With r²SCAN with half a core hole, we obtain for an O atom (neighbours Ga at 1.82 Å (which has 4 O), Zn at 1.91 Å (4 O), In at 2.27 Å (6 O); 1.47 Å from the defect) at an O vacancy (charge +2; the missing O was bonded to 1 In and 2 Ga; nearest metals Ga at 1.9 Å, Ga at 2.2 Å, In at 2.3 Å, Zn at 2.8 Å and Zn at 2.9 Å) in amorphous InGaZnO4 (1 eV broadening, energy scale calibrated to ZnO's measured peak) (remark: such values missed their lab check; a learned potential made the glass) an O K-edge absorption onset at a cross section of 0.25 Mb of 531.75 eV, an O K-edge XAS centroid (528–548 eV) of 538.60 eV, an O K-edge XAS peak position (1st of 3 peaks) of 534.4 eV, an O K-edge XAS peak position (peak 2 of 3) of 537.2 eV and an energy position of peak 3 of 3 in the O K-edge absorption spectrum of 540.8 eV.